DFT results

CaMgRh (Imma) | r²SCAN | small-sphere absorption in water over the 400–700 nm range: 24 μm²/μm³ | small-sphere absorption in water over the 700–1350 nm range: 7.0 μm²/μm³
Ta4InC2S (P-6m2) | r²SCAN | small-sphere absorption in water over the 400–700 nm range: 17 μm²/μm³ | small-sphere absorption in water over the 700–1350 nm range: 4.6 μm²/μm³
Ga2BiAs (R3m) | r²SCAN+rVV10 | small-sphere absorption in water over the 400–700 nm range: 8.6 μm²/μm³ | small-sphere absorption in water over the 700–1350 nm range: 2.5 μm²/μm³
Zr6AgO (P-1) | r²SCAN | small-sphere absorption in water over the 400–700 nm range: 15 μm²/μm³ | small-sphere absorption in water over the 700–1350 nm range: 4.9 μm²/μm³